DFT results

| Formula | Space group | Theory | Total magnetic moment per atom [μ_B/atom] |
|---|---|---|---|
| K1 Nb1 O2 | P6₃/mmc | r2SCAN+rVV10 | 0.00 |
| C8 F1 | P-6m2 | r2SCAN | 0.00 |
| Ir1 Li1 Sb1 Sc1 | F-43m | r2SCAN | 0.00 |
| K1 Na1 S1 | Pnma | r2SCAN | 0.00 |